DFT results

Crystal  Space group  experimental value  Theory  Result
La<sub>3</sub>CoAl<sub>3</sub>Si<sub>2</sub>  P-62m  -  r²SCAN  Co–Al nearest-neighbor distance 2.71 Å; Al–Si nearest-neighbor distance 2.87 Å; La–Co nearest-neighbor distance 2.89 Å
Ti<sub>8</sub>Pt<sub>7</sub>Al<sub>15</sub>  Imm2  -  r²SCAN  mean Bader charge on titanium atoms 1.13 e; mean Bader charge on platinum atoms -4.33 e; mean Bader charge on aluminum atoms 1.42 e
YPbH  P-6m2  -  r²SCAN  V<sub>zz</sub> at the Y nucleus 7.03 ×10²¹ V/m²; asymmetry parameter η of the Y EFG tensor 0.00; V<sub>zz</sub> at the Pb nucleus -78.1 ×10²¹ V/m²; asymmetry parameter η of the Pb EFG tensor 0.00; V<sub>zz</sub> at the H nucleus -0.66 ×10²¹ V/m²; asymmetry parameter η of the H EFG tensor 0.00
Pd4AlSi  Pnma  -  r²SCAN  formation energy from the elements -0.72 eV atom⁻¹
Ni<sub>3</sub>RhPt<sub>12</sub>  P4/mmm  -  r²SCAN  formation energy from the elements -0.07 eV atom⁻¹
BaPd<sub>6</sub>In<sub>12</sub>  R-3m  -  r²SCAN  ω<sub>p</sub> 3.49 eV; rms electron group velocity at E<sub>F</sub> 4.82 ×10⁵ m/s; product of electrical resistivity ρ and carrier mean free path λ 22.2 ×10⁻¹⁶ Ω m²; minimum plasma frequency 3.30 eV; maximum plasma frequency 3.58 eV; product of resistivity and electron mean free path along the most favourable axis 21.5 ×10⁻¹⁶ Ω m²
Na<sub>2</sub>SrPaS<sub>4</sub>  I-4m2  -  HSE06  theoretical E<sub>g</sub>^dir 2.06 eV
Cs<sub>3</sub>NbF<sub>7</sub>  Cm  -  r2SCAN shifted to the HSE06 gap  theoretical absorption onset energy minus bandgap 5.22 eV; E<sub>onset</sub> (direct absorption, α = 10/μm) 7.88 eV; direct absorption coefficient at 589 nm 0.00 per μm; maximum theoretical PV efficiency for a 0.5-micrometer-thick absorber (direct absorption only) 0.5 %
Ba6Sb2PCl3  C2/m  -  r2SCAN+rVV10  V<sub>zz</sub> at the Sb nucleus 6.48 ×10²¹ V/m²; asymmetry parameter η of the Sb EFG tensor 0.03; Sb quadrupolar coupling constant C<sub>Q</sub> (absolute value) 85.1 MHz; highest ν<sub>NQR</sub>(Sb) 25.5 MHz; V<sub>zz</sub> at the P nucleus 1.39 ×10²¹ V/m²; asymmetry parameter η of the P EFG tensor 0.16
ordered Sb<sub>2</sub>Te<sub>1.5</sub>Se<sub>1.5</sub>  Cm  Sb2Te1.5Se1.5 (alloy): optical gap = 0.09 eV (optical properties)  HSE06  theoretical E<sub>g</sub>^dir 0.31 eV; theoretical E<sub>gap</sub> with SO coupling 0.00 eV
As<sub>2</sub>Te<sub>3</sub>O<sub>11</sub>  P-1  -  r2SCAN+rVV10  average Bader volume per As atom 7.8 Å³; average Bader volume per Te atom 16.1 Å³; average Bader volume per O atom 15.1 Å³
NbW4Mo5  P4/mmm  -  r²SCAN  density of states at the Fermi level 0.51 per eV per atom
Mg<sub>2</sub>Rh<sub>3</sub>Ge<sub>2</sub>  R3m  -  r²SCAN  mean Bader charge on magnesium atoms 1.61 e; mean Bader charge on rhodium atoms -1.04 e; mean Bader charge on germanium atoms -0.05 e
Y<sub>3</sub>Zn<sub>2</sub>Al<sub>9</sub>  Immm  -  r²SCAN  Y 4d electron count per atom (filled states) 2.4; centre of gravity of the occupied Y 4d states with respect to the Fermi energy -2.33 eV; Zn 3d electron count per atom (filled states) 9.9; centre of gravity of the occupied Zn 3d states with respect to the Fermi energy -8.06 eV; Al 3p electron count per atom (filled states) 2.3; centre of gravity of the occupied Al 3p states with respect to the Fermi energy -3.55 eV
Sc4CNS2  P2/m  -  r²SCAN  spectral width of the hyperbolic regime 0.14 eV; mean interband ε″ (800–2500 nm) 0.33
Sr2Pd4Ge3Sb  P-4m2  -  r²SCAN  formation energy from the elements -0.72 eV atom⁻¹
Nb<sub>9</sub>Mo  P2<sub>1</sub>/m  -  r²SCAN  Nb-4d N(E<sub>F</sub>) per eV per Nb atom 1.12; Mo-4d N(E<sub>F</sub>) per eV per Mo atom 0.75
AcCoN<sub>3</sub>  C2/m  -  r²SCAN  energy above the convex hull 0.0 meV/atom; cohesive energy of the solid 5.09 eV atom⁻¹; mass per unit volume 6.49 g/cm^3; formation enthalpy with spin-orbit coupling -0.567 eV atom⁻¹
HgGa<sub>2</sub>Br<sub>6</sub>  C2/c  -  r2SCAN+rVV10  cell volume per atom 32.9 Å³/atom
Li<sub>2</sub>TiN<sub>2</sub>  P-3m1  -  r2SCAN with spin–orbit coupling  spin-orbit-induced spin splitting in the valence band 0.00 meV; linear spin-splitting coefficient for holes 0.00 eV Å; CB spin splitting 0.00 meV; conduction band spin splitting parameter α<sub>c</sub> 0.00 eV Å
LaRu<sub>2</sub>Sn<sub>2</sub>  I4/mmm  -  r²SCAN  Im ε<sub>inter</sub> at ħω = 0.5 eV 31; Im ε<sub>inter</sub> at ħω = 0.75 eV 24; Im ε<sub>inter</sub> at ħω = 1 eV 16; Im ε<sub>inter</sub> at ħω = 1.25 eV 15; Im ε<sub>inter</sub> at ħω = 1.5 eV 20; Im ε<sub>inter</sub> at ħω = 2 eV 15
Rb<sub>2</sub>La<sub>2</sub>PuO<sub>6</sub>  C2/m  -  r2SCAN+U  Pu–O nearest-neighbor distance 2.21 Å; La–O nearest-neighbor distance 2.39 Å; Rb–O nearest-neighbor distance 2.97 Å
Li<sub>2</sub>NdErSe<sub>4</sub>  P2/m  -  r²SCAN  formation energy from the elements -1.93 eV atom⁻¹
Ba6Co7F26  Cm  -  r2SCAN+U shifted to the HSE06 gap  refractive index in the long-wavelength limit 1.56; ion-clamped dielectric constant 2.44; index of refraction at 589 nm 1.57; long-wavelength birefringence 0.005; birefringence Δn at 589 nm 0.005; V<sub>d</sub> 77